Simulation summary

ScTiRh4Al2 (P4/mmm) / r²SCAN / colour CIELAB (L*): 72 / colour CIELAB (a*): 11 / colour CIELAB (b*): 4 / colour CIELAB (C*): 11
NH4SbF6 (C2/c) / r2SCAN+SOC / valence spin splitting: 0.00 meV / valence spin splitting coefficient α: 0.00 eV Å / conduction spin splitting: 0.00 meV / conduction spin splitting coefficient α: 0.00 eV Å
Pb4Zr3TiO12 (Cm) / r2SCAN+SOC / valence spin splitting: 11 meV / valence spin splitting coefficient α: 0.27 eV Å / conduction spin splitting: 0.00 meV / conduction spin splitting coefficient α: 0.15 eV Å
ErFe4Al8 (I4/mmm) / r²SCAN / permittivity at 633 nm (ε1): 0.11 / permittivity at 633 nm (ε2): 18